DFT (r2SCAN) predicts that a (010) surface slab of La3Au2As4 (about 8 Å thick, orientation given in the ordered crystal's axes, with bismuth in place of the outermost arsenic) has a workfunction of 4.22 eV.
MGGAC gives a (100) surface slab of CaRuCuSi2 (ca. 8 Å thick, outermost calcium exchanged for strontium) a workfunction of 3.59 eV.
DFT-PBEsol predicts that a (100) surface slab of CuAl8 (slab thickness ca. 8 Å, Miller indices {110} in the underlying cubic lattice, Ga substitution at the outermost Al positions) has a workfunction of 4.04 eV.
DFT-PBEsol predicts that the (110) surface of Sc3TiIr4 (P4/mmm) (8.7 Å film) has a workfunction of 4.28 eV.